Calculated properties

r²SCAN molecular dynamics predicts that one impact of a neutral 25 eV Ar atom on (0001) surface of β-Si3N4 bearing 6.0 NH2 and 6.0 NH per nm², with 6.0 NH2 per nm² replaced by Cl (θ = 0°, impact point 0.1 Å from the uppermost Si atom, impact parameter 1.00 Å to an Cl at +1.7 Å and 0.10 Å to an Si at −0.1 Å relative to the top, T_s = 0 K) (remark: not checked against measurements; one trajectory, not a mean) has a kinetic energy of the reflected argon atom of 2.32 eV, an energy ratio E_1/E_0 of the scattered Ar projectile of 9.3 %, an angle between the outgoing direction of the reflected Ar and the surface normal of 28 deg and a change in flight direction of the Ar projectile on reflection of 152 deg.